r2SCAN+U run on CuTi2O5 (C2/m) finished: E_form = -2.6 eV per atom
r2SCAN run on tetragonal Cu3YBa2O6 finished: crystal density = 6.42 g/cc, energy above the convex hull of competing phases = 73 meV atom⁻¹, atomisation energy per atom = 5.13 eV per atom, density of states at the Fermi energy = 0.15 per eV per atom; vs experiment: density 6.19 g/cm³ (tetragonal oxygen-defect perovskite, single crystal, X-ray density from cell, single-crystal X-ray diffraction)
HSE06 run on BeSi2CN2 (Cmc21) finished: theoretical Eg = 4.3 eV
r2SCAN+rVV10 run on W3InTe3 (P63/m) finished: incompressibility = 44 GPa
r2SCAN run on FeCu2S3 (Cc), (010) facet finished: surface energy γ = 0.6 J m⁻²
r2SCAN run on W2Na2O7 (P21/c) finished: ⟨γ⟩_Wulff = 0.43 J m⁻², largest {hkl} Wulff area fraction = 46 %, particle flatness (Wulff model) = 1.84, elongation of the crystal's equilibrium form = 1.14, particle sphericity from the Wulff construction = 0.82, formation energy of a 5 nm nanoparticle = -2.281 eV per atom
r2SCAN+rVV10 run on GaCl2F (P-1) finished: E_form = -1.9 eV per atom
r2SCAN run on LaBaS2 (R-3m) finished: crystal density = 4.92 g/cc, energy above the convex hull of competing phases = 31 meV atom⁻¹, atomisation energy per atom = 5.37 eV per atom, density of states at the Fermi energy = 0.42 per eV per atom